Calculated properties

We ran HSE06 on N on O's site next to Ta on Hf's site in HfZrO4 (Pc) (polar orthorhombic phase, Hf and Zr in alternate (001) planes, charge -1, spin 1/2, on the O site with 2 Hf and 2 Zr at a mean 2.19 Å, about C1 symmetry, nucleus: Ta with 1 N at 2.03 Å and 6 O at 2.06 to 2.35 Å, part of the defect and with the most spin) (remark: transition-metal guests' couplings missed their lab check; the orbital term is left out, and may be large; the isotropic part lacks core polarization; in a test radical the isotropic part was over 25% off the all-electron value) and found that its anisotropic hf constant b(¹⁸¹Ta) (defined by A∥ = a + 2b) is -60.4 MHz.